We ran HSE06 on r²SCAN geometries on an In atom (bonded to 6 O; to 5 O without the defect; 2.45 Å from the defect) at interstitial H (charge +1; as a hydroxyl; nearest metals In at 2.4 Å, In at 2.6 Å, Ga at 2.6 Å, Ga at 2.6 Å and Zn at 2.7 Å) in a-In–Ga–Zn–O with cation ratio In:Ga:Zn = 3:2:1 (remark: such values missed their lab check, which had only other elements; a learned potential made the glass) and found that its ¹¹⁵In quadrupolar coupling constant C_Q is -247 MHz.
We ran r²SCAN+rVV10//rev-vdW-DF2 on the reaction C2H6* → 2 CH3* on Mo/N-terminated β-Mo2N(001) (remark: not checked against measurements) and found that its reaction energy for separately adsorbed reactants and products is -0.08 eV.